Relaxed structures from a DFT study of interstitial H in GeO2 (P3121)

They can include metastable forms and reference structures, such as a clean host or a free molecule. Learned potentials proposed many of the starting structures, and made any amorphous part.

A periodic cell (Ge42HO84, charge -1), relaxed in HSE06:
127
Lattice="-2.4936 4.3191 -11.3491 12.4682 -4.3191 0 -9.9746 -8.6383 0" pbc="T T T"
Ge -3.672 -6.257 -11.337
Ge 1.354 -6.296 -11.344
Ge -6.119 -1.925 -11.338
O 3.167 -0.434 -10.919
O 8.301 -0.417 -10.878
O -4.254 -4.719 -10.783
O 0.768 -4.74 -10.83
O -1.686 -0.452 -10.81
O -6.761 -0.393 -10.837
O -9.108 -4.637 -10.7
O 1.085 1.29 -10.145
O -3.729 -7.357 -9.987
O -1.242 -3.045 -10.001
O -3.705 1.303 -10.033
O 1.221 -7.313 -9.939
O -6.246 -2.961 -9.946
O 3.747 -2.982 -9.941
Ge 2.155 0.064 -9.583
Ge -0.215 -4.33 -9.452
Ge -2.709 0.004 -9.472
Ge 7.306 -0.013 -9.515
Ge -10.192 -4.279 -9.41
Ge -5.244 -4.274 -9.42
Ge 4.75 -4.305 -9.439
O 1.179 -1.272 -9.017
O 6.301 -1.337 -9.013
O -6.273 -5.575 -8.925
O -1.243 -5.624 -8.93
O 3.727 -5.601 -8.905
O -3.745 -1.28 -8.926
O -1.248 3.046 -8.913
O 3.168 0.457 -8.21
O -1.709 -8.233 -8.116
O 0.757 -3.867 -8.087
O 5.778 -3.906 -8.092
O -1.738 0.427 -8.089
O -9.286 -3.854 -7.984
O -4.26 -3.856 -8.048
Ge -6.152 -6.697 -7.601
Ge -1.126 -6.696 -7.561
Ge 6.415 -2.363 -7.614
Ge 1.373 -2.304 -7.628
Ge -1.118 1.96 -7.564
Ge 3.848 -6.645 -7.509
Ge -3.659 -2.311 -7.52
O 3.031 -2.502 -7.17
O -4.511 -6.944 -7.082
O 8.043 -2.602 -7.063
O 0.497 -6.878 -6.987
O -6.989 -2.579 -6.988
O -2.017 -2.576 -7.011
O 0.514 1.678 -7.041
O 5.547 -1.653 -6.289
O 0.531 -10.355 -6.179
O -6.976 -6.097 -6.188
O -2.021 -6.061 -6.214
O 2.972 -5.973 -6.167
O 0.523 -1.689 -6.234
O -4.53 -1.638 -6.174
Ge 3.912 -1.932 -5.777
Ge -3.66 -6.301 -5.703
Ge 8.864 -1.959 -5.666
Ge -1.102 -1.941 -5.671
Ge -8.602 -6.364 -5.647
Ge 1.358 -6.251 -5.605
Ge 6.297 -6.194 -5.604
O -4.249 -4.759 -5.173
O 3.32 -0.391 -5.214
O -1.737 -9.065 -5.143
O 3.254 -9.147 -5.118
O 5.6 -4.713 -5.099
O -1.712 -0.4 -5.143
O 0.799 -4.722 -5.014
O 3.703 -3.016 -4.467
O -8.723 -7.461 -4.296
O -3.783 -7.362 -4.33
O 1.239 -7.392 -4.289
O -6.22 -3.015 -4.282
O -1.217 -2.984 -4.289
O 8.715 -3.033 -4.307
Ge -2.762 -8.66 -3.788
Ge 2.226 -8.725 -3.785
Ge -5.212 -4.324 -3.791
Ge 9.727 -4.343 -3.788
Ge 2.346 -0.09 -3.798
Ge 4.557 -4.315 -3.668
Ge -0.2 -4.247 -3.657
O 3.866 -5.923 -3.393
O 1.191 -10.022 -3.279
O 8.722 -5.664 -3.295
O -6.245 -5.621 -3.263
O 6.192 -1.321 -3.286
O -1.257 -5.579 -3.246
O 1.508 -1.486 -3.231
O 5.856 -3.974 -2.524
O 3.191 -8.385 -2.367
O -6.665 -8.241 -2.424
O -1.788 -8.2 -2.418
O -4.214 -3.927 -2.418
O 10.673 -3.939 -2.38
O 0.645 -3.847 -2.21
O 3.249 -3.71 -2.173
Ge 1.325 -11.043 -1.87
Ge 3.889 -6.86 -1.939
Ge -6.103 -6.69 -1.896
Ge -1.159 -6.669 -1.899
Ge -3.619 -2.378 -1.897
Ge 6.255 -2.408 -1.909
Ge 1.737 -2.48 -1.777
H 3.091 -4.455 -1.572
O 0.471 -6.963 -1.37
O -4.464 -6.898 -1.365
O -1.991 -2.611 -1.372
O 2.961 -11.275 -1.34
O 5.482 -7.088 -1.303
O 7.89 -2.561 -1.324
O 2.97 -6.049 -0.665
O 5.252 -1.762 -0.658
O 7.956 -6.025 -0.56
O 0.598 -1.717 -0.559
O 0.456 -10.342 -0.536
O -6.99 -6.06 -0.538
O -1.983 -6.024 -0.504
Ge 3.547 -1.878 -0.18
Ge -1.029 -1.955 -0.072
Ge 1.358 -6.312 -0.028
Ge 6.334 -6.289 -0.007

A periodic cell (Ge42HO84, charge +1), relaxed in HSE06:
127
Lattice="-2.4936 4.3191 -11.3491 12.4682 -4.3191 0 -9.9746 -8.6383 0" pbc="T T T"
Ge 1.417 -6.267 -11.327
Ge -3.605 2.361 -11.339
O -9.208 -4.75 -10.82
O -4.258 -4.725 -10.838
O -6.681 -0.444 -10.833
O -1.741 -0.428 -10.815
O 8.216 -0.423 -10.85
O 1.008 -4.681 -10.678
O 3.299 -0.46 -10.746
H 2.731 -3.732 -10.33
O 3.584 -3.259 -10.179
O 1.242 -7.361 -9.988
O -3.752 -7.318 -9.985
O -1.228 -3.057 -10.013
O -6.243 -3.012 -9.975
O -3.752 1.299 -9.967
O 1.222 1.267 -10.006
Ge -10.215 -4.353 -9.458
Ge 7.239 0.011 -9.477
Ge 4.82 -4.459 -9.447
Ge -5.23 -4.327 -9.449
Ge -0.191 -4.312 -9.429
Ge -2.737 -0.01 -9.447
Ge 2.238 0 -9.423
O -1.193 -5.652 -8.989
O 6.202 -1.29 -8.96
O 3.715 -5.668 -8.932
O -6.261 -5.623 -8.932
O -3.768 -1.31 -8.935
O 1.255 -1.349 -8.948
O -1.269 2.991 -8.941
O -1.745 -8.23 -8.102
O -9.232 -3.942 -8.076
O -4.233 -3.914 -8.083
O 5.656 -3.832 -8.095
O -1.743 0.393 -8.075
O 3.219 0.424 -8.058
O 0.739 -3.882 -8.023
Ge -1.117 -6.696 -7.589
Ge -3.622 -2.374 -7.561
Ge 6.351 -2.317 -7.567
Ge -1.132 1.934 -7.56
Ge -6.124 -6.675 -7.549
Ge 3.842 -6.735 -7.534
Ge 1.344 -2.338 -7.509
O 0.518 -6.921 -7.055
O -6.969 -2.581 -7.056
O -4.485 -6.93 -7.046
O -1.978 -2.589 -7.044
O 3.002 -2.56 -7.044
O 7.974 -2.619 -7.046
O 0.51 1.706 -7.044
O 0.502 -10.372 -6.194
O -6.98 -6.016 -6.185
O -1.982 -6.02 -6.239
O 2.994 -6.039 -6.191
O -4.477 -1.725 -6.189
O 0.489 -1.663 -6.163
O 5.499 -1.675 -6.198
Ge -8.62 -6.267 -5.672
Ge -3.611 -6.271 -5.69
Ge 1.347 -6.258 -5.675
Ge 6.353 -6.271 -5.669
Ge 8.839 -1.966 -5.673
Ge -1.154 -1.935 -5.655
Ge 3.862 -1.911 -5.671
O -1.755 -9.06 -5.178
O 3.22 -9.045 -5.171
O -4.233 -4.733 -5.172
O 0.748 -4.713 -5.161
O 5.739 -4.729 -5.16
O -1.78 -0.406 -5.132
O 3.235 -0.381 -5.149
O -8.755 -7.315 -4.287
O -3.735 -7.324 -4.308
O 1.205 -7.324 -4.305
O -6.254 -3.023 -4.304
O -1.279 -3.009 -4.291
O 3.741 -2.979 -4.304
O 8.693 -3.01 -4.286
Ge -2.725 -8.638 -3.795
Ge 2.221 -8.638 -3.806
Ge -5.224 -4.33 -3.802
Ge -0.242 -4.307 -3.785
Ge 4.751 -4.292 -3.795
Ge 2.24 0.015 -3.775
Ge 9.726 -4.298 -3.747
O 1.209 -9.94 -3.274
O -6.244 -5.628 -3.265
O -1.255 -5.624 -3.281
O 3.688 -5.579 -3.302
O 1.223 -1.294 -3.262
O 6.22 -1.296 -3.265
O 8.696 -5.59 -3.2
O -6.749 -8.221 -2.394
O -1.719 -8.235 -2.43
O 3.206 -8.208 -2.428
O -4.237 -3.918 -2.423
O 0.747 -3.9 -2.411
O 5.736 -3.91 -2.405
O 10.742 -3.886 -2.391
Ge 3.795 -6.655 -1.951
Ge 1.366 -10.976 -1.884
Ge -6.093 -6.695 -1.901
Ge -1.098 -6.697 -1.921
Ge -3.593 -2.401 -1.894
Ge 1.368 -2.363 -1.895
Ge 6.365 -2.364 -1.9
O 3.013 -11.139 -1.353
O -4.45 -6.94 -1.393
O 0.542 -6.915 -1.393
O 5.452 -6.904 -1.439
O -1.966 -2.626 -1.358
O 3.011 -2.603 -1.387
O 8.002 -2.61 -1.374
O -4.463 -10.38 -0.514
O 0.515 -10.318 -0.515
O 7.995 -6.152 -0.474
O -1.946 -6.056 -0.536
O -6.919 -6.034 -0.508
O 3.019 -6.035 -0.523
O 0.524 -1.716 -0.514
Ge 6.322 -6.228 -0.125
Ge -1.127 -10.572 -0.007
Ge -3.576 -6.316 -0.028
Ge 1.371 -6.271 -0.005
Ge 3.866 -1.963 -0.013

A periodic cell (Ge42HO84, charge +1), relaxed in HSE06:
127
Lattice="-2.4936 4.3191 -11.3491 12.4682 -4.3191 0 -9.9746 -8.6383 0" pbc="T T T"
Ge 1.347 -6.312 -11.326
Ge -3.773 2.381 -11.344
Ge 1.373 2.383 -11.325
O 0.687 -4.776 -10.881
O -1.714 -0.401 -10.855
O -9.285 -4.733 -10.849
O -4.246 -4.709 -10.847
O -6.742 -0.403 -10.844
O 3.251 -0.4 -10.837
O 8.207 -0.376 -10.823
O -3.775 -7.305 -9.972
O -6.268 -3.006 -9.983
O -1.262 -3.007 -9.994
O 3.722 -3.006 -9.98
O -3.654 1.338 -9.996
O 1.251 1.319 -9.962
O 1.251 -7.332 -9.92
Ge -5.234 -4.302 -9.468
Ge -0.25 -4.32 -9.477
Ge 4.742 -4.313 -9.464
Ge -2.683 -0.016 -9.465
Ge 2.272 0.006 -9.454
Ge -10.187 -4.313 -9.411
Ge 7.218 0.048 -9.425
O -6.243 -5.62 -8.96
O -3.752 -1.279 -8.956
O 6.246 -1.306 -8.953
O -1.267 -5.617 -8.933
O 3.72 -5.616 -8.938
O 1.241 -1.291 -8.943
O -1.239 3.006 -8.944
O -1.733 -8.203 -8.08
O -9.175 -3.908 -8.066
O -4.243 -3.885 -8.1
O 0.77 -3.91 -8.128
O 5.754 -3.904 -8.107
O -1.714 0.406 -8.088
O 3.272 0.418 -8.091
Ge -6.089 -6.678 -7.584
Ge -1.111 -6.666 -7.552
Ge 3.877 -6.667 -7.557
Ge -3.624 -2.351 -7.581
Ge 1.379 -2.376 -7.587
Ge 6.373 -2.374 -7.576
Ge -1.11 1.947 -7.563
O -4.447 -6.913 -7.069
O -6.947 -2.572 -7.058
O -1.978 -2.589 -7.079
O 3.017 -2.615 -7.06
O 8.016 -2.6 -7.067
O 0.534 1.725 -7.057
O 0.526 -6.91 -7.033
O 0.528 -10.359 -6.196
O -6.939 -6.021 -6.212
O -1.964 -6.02 -6.179
O 3.018 -6.035 -6.18
O -4.461 -1.696 -6.201
O 0.523 -1.742 -6.207
O 5.52 -1.734 -6.202
Ge -3.61 -6.268 -5.683
Ge 1.383 -6.284 -5.652
Ge 6.368 -6.255 -5.679
Ge -8.582 -6.24 -5.701
Ge -1.124 -1.951 -5.704
Ge 3.878 -1.964 -5.696
Ge 8.858 -1.95 -5.686
O -1.733 -9.052 -5.167
O 3.261 -9.032 -5.172
O -4.241 -4.733 -5.174
O 5.744 -4.72 -5.155
O -1.728 -0.415 -5.164
O 3.291 -0.402 -5.204
O 0.78 -4.743 -5.11
O 1.236 -7.364 -4.292
O -8.705 -7.301 -4.319
O -3.754 -7.336 -4.315
O -6.253 -3.012 -4.316
O -1.275 -3.015 -4.328
O 3.718 -3.003 -4.3
O 8.723 -3.011 -4.309
Ge 2.284 -8.651 -3.783
Ge -2.73 -8.639 -3.799
Ge -5.245 -4.331 -3.813
Ge -0.281 -4.329 -3.8
Ge 4.742 -4.319 -3.791
Ge 9.726 -4.333 -3.808
Ge 2.313 0.044 -3.848
O 1.318 -9.996 -3.254
O -6.262 -5.638 -3.289
O -1.288 -5.624 -3.258
O 3.715 -5.619 -3.27
O 8.693 -5.634 -3.299
O 1.265 -1.263 -3.336
O 6.219 -1.305 -3.286
O -6.732 -8.232 -2.423
O -1.744 -8.232 -2.419
O 3.277 -8.24 -2.414
O -4.262 -3.923 -2.429
O 5.707 -3.895 -2.404
O 10.701 -3.944 -2.41
O 0.655 -3.849 -2.382
Ge 1.421 -2.362 -2.028
Ge 1.349 -11.05 -1.879
Ge -6.118 -6.685 -1.906
Ge -1.136 -6.696 -1.89
Ge 3.879 -6.692 -1.905
Ge -3.674 -2.377 -1.928
Ge 6.343 -2.359 -1.909
O -4.487 -6.914 -1.373
O 0.515 -6.902 -1.394
O 5.521 -6.907 -1.387
O -2.024 -2.621 -1.383
O 7.973 -2.605 -1.367
O 2.942 -2.625 -1.301
O 2.928 -11.485 -1.229
H 0.398 -0.5 -0.881
O 0.378 -1.475 -0.728
O -4.502 -10.32 -0.556
O -7.021 -6.045 -0.561
O 0.491 -10.352 -0.538
O -1.986 -6.036 -0.521
O 3.023 -6.048 -0.531
O 7.999 -6.037 -0.529
Ge -1.149 -10.57 -0.008
Ge -3.629 -6.262 -0.005
Ge 1.381 -6.272 -0.022
Ge 6.354 -6.26 -0.002

A periodic cell (Ge42HO84, net moment 1 μB), relaxed in HSE06:
127
Lattice="-2.4936 4.3191 -11.3491 12.4682 -4.3191 0 -9.9746 -8.6383 0" pbc="T T T"
Ge 3.844 -1.954 -11.34
Ge 1.338 2.56 -11.332
O 0.754 -4.728 -10.854
O -6.746 -0.426 -10.851
O -1.77 -0.43 -10.88
O 3.213 -0.418 -10.853
O 8.296 -0.401 -10.862
O -4.239 -4.756 -10.845
O -8.902 -4.501 -10.523
O -3.734 -7.359 -10.002
O 1.225 -7.329 -9.976
O -6.207 -2.996 -9.957
O -1.254 -3.024 -10.04
O 3.733 -3.017 -9.967
O -3.73 1.325 -10.006
O 1.239 1.366 -9.998
Ge -5.22 -4.335 -9.469
Ge -0.232 -4.314 -9.48
Ge 4.755 -4.326 -9.465
Ge -2.721 0.014 -9.486
Ge 7.286 -0.007 -9.492
Ge 2.235 0.055 -9.485
Ge -10.155 -4.225 -9.36
O -3.761 -1.275 -8.965
O 1.221 -1.269 -8.966
O 6.277 -1.325 -8.985
O -1.184 3.044 -8.966
O -6.246 -5.616 -8.917
O -1.261 -5.605 -8.946
O 3.745 -5.63 -8.922
O -1.711 -8.225 -8.114
O -4.205 -3.911 -8.116
O 0.76 -3.878 -8.121
O 5.76 -3.913 -8.103
O -1.706 0.433 -8.137
O 3.255 0.405 -8.111
O -9.358 -3.808 -7.869
Ge -6.103 -6.706 -7.568
Ge -1.111 -6.684 -7.586
Ge -3.604 -2.366 -7.617
Ge 6.393 -2.377 -7.602
Ge 1.376 -2.338 -7.601
Ge -1.084 1.966 -7.604
Ge 3.87 -6.619 -7.493
O -1.943 -2.561 -7.152
O -4.456 -6.941 -7.075
O 0.532 -6.902 -7.074
O 3.017 -2.581 -7.086
O 8.028 -2.624 -7.076
O -6.957 -2.585 -7.015
O 0.538 1.699 -7.041
O 0.54 -10.354 -6.231
O -6.944 -6.092 -6.17
O -1.975 -6.061 -6.207
O 3.01 -5.908 -6.153
O -4.422 -1.756 -6.205
O 0.524 -1.74 -6.2
O 5.528 -1.715 -6.243
Ge -8.584 -6.33 -5.651
Ge -3.612 -6.321 -5.685
Ge 1.374 -6.264 -5.689
Ge 6.414 -6.287 -5.66
Ge -1.134 -1.963 -5.733
Ge 3.894 -1.967 -5.714
Ge 8.881 -1.969 -5.705
O -1.733 -9.083 -5.176
O -4.221 -4.785 -5.152
O 0.678 -4.762 -5.171
O -1.728 -0.434 -5.172
O 3.306 -9.108 -5.1
O 5.834 -4.736 -5.143
O 3.294 -0.44 -5.145
O -1.386 -3.073 -4.409
O 3.762 -3.057 -4.365
O -8.74 -7.431 -4.303
O -3.781 -7.412 -4.338
O 1.251 -7.363 -4.344
O -6.211 -3.043 -4.298
O 8.741 -3.029 -4.331
Ge -0.425 -4.412 -3.878
Ge -2.754 -8.709 -3.813
Ge 2.252 -8.668 -3.793
Ge -5.208 -4.364 -3.783
Ge 4.791 -4.336 -3.809
Ge 9.744 -4.341 -3.803
Ge 2.282 -0.074 -3.777
O -1.4 -5.752 -3.365
O 1.226 -9.97 -3.282
O -6.239 -5.663 -3.267
O 3.786 -5.674 -3.332
O 8.7 -5.627 -3.28
O 1.33 -1.449 -3.296
O 6.209 -1.384 -3.302
O -6.75 -8.269 -2.377
O -1.795 -8.298 -2.414
O 3.195 -8.233 -2.39
O 0.445 -4.005 -2.432
O -4.224 -3.923 -2.414
O 5.718 -3.933 -2.392
O 10.741 -3.933 -2.432
Ge 1.285 -2.567 -1.974
Ge 1.366 -11.029 -1.904
Ge -6.123 -6.72 -1.886
Ge -1.196 -6.742 -1.939
Ge 3.858 -6.703 -1.932
Ge -3.636 -2.37 -1.904
Ge 6.345 -2.392 -1.879
O 2.876 -3.223 -1.557
O 3.004 -11.254 -1.376
O -4.485 -6.956 -1.367
O 0.454 -6.955 -1.43
O -1.991 -2.578 -1.393
O 7.998 -2.637 -1.392
O 5.457 -6.964 -1.33
H 2.801 -4.127 -1.187
O 2.907 -5.912 -0.676
O -2.002 -6.047 -0.563
O 0.556 -1.794 -0.592
O 0.509 -10.367 -0.542
O -4.444 -10.343 -0.514
O -6.978 -6.033 -0.537
O 7.968 -6.04 -0.541
Ge 1.305 -6.294 -0.067
Ge -1.131 -10.61 -0.025
Ge 3.857 -10.597 -0.005
Ge -3.631 -6.286 -0.005
Ge -1.094 -1.948 -0.042
